Computed values

At the CAM-B3LYP level, Fr2KI3 (P-3m1) (P3m1 order with 33% unlike pairs) (remark: doubtful: it includes the strain energy of another functional's geometry) shows an energy relative to the P-3m1 order with 33% unlike pairs of 0.016 meV/atom.
According to r2SCAN+D3(BJ)-ATM, Ba$_{3}$OS$_{2}$ (#164) (P-3m1 order with 17% unlike pairs) has an energy relative to the P-3m1 order with 33% unlike pairs of -1.147 meV/atom.